According to r²SCAN, CaYB3O7 (Cmm2) has a r2SCAN-calculated ε_inf of 3.29.

According to r²SCAN, orthorhombic Na2HgCl4 (disodium tetrachloromercurate) (Cmmm) has a r2SCAN-calculated ε_inf of 2.95.

At the r²SCAN level, Ge2B2O7 (C2/m) shows a r2SCAN-calculated ε_inf of 3.76.

According to r²SCAN, hexagonal In4Se3S (P63mc) has a r2SCAN-calculated ε_inf of 6.93.

At the r²SCAN level, tetragonal VOF3 (vanadium trifluoride oxide) (I41/a) shows a r2SCAN-calculated ε_inf of 2.64.

At the r²SCAN level, rhombohedral ScRh3O6 (R3) shows a r2SCAN-calculated ε_inf of 10.50.

According to r²SCAN, tetragonal AgCuIn2Te4 (I-42m) has a r2SCAN-calculated ε_inf of 11.69.

According to r²SCAN, rhombohedral Rb2Er(SeO3)F3 (R3m) has a r2SCAN-calculated ε_inf of 2.75.

At the r²SCAN level, triclinic Sr3Ti2Si(BO3)6 (P-1) shows a r2SCAN-calculated ε_inf of 3.45.

At the r²SCAN level, layered perovskite strontium pyroniobate (Cmc21) shows a r2SCAN-calculated ε_inf of 4.36.

According to r²SCAN, rhombohedral RhBO3 (R-3c) has a r2SCAN-calculated ε_inf of 6.90.

According to r²SCAN, triclinic SiAsS (P-1) has a r2SCAN-calculated ε_inf of 6.69.

At the r²SCAN level, orthorhombic Ba2MoO5 (P212121) shows a r2SCAN-calculated ε_inf of 4.31.

According to r²SCAN, K6CaCl8 (Fm-3m) has a r2SCAN-calculated ε_inf of 2.20.

According to r²SCAN, Bi3TaO7 (C2221) has a r2SCAN-calculated ε_inf of 6.03.

According to r²SCAN, chalcopyrite BeSnP2 has a r2SCAN-calculated ε_inf of 9.81.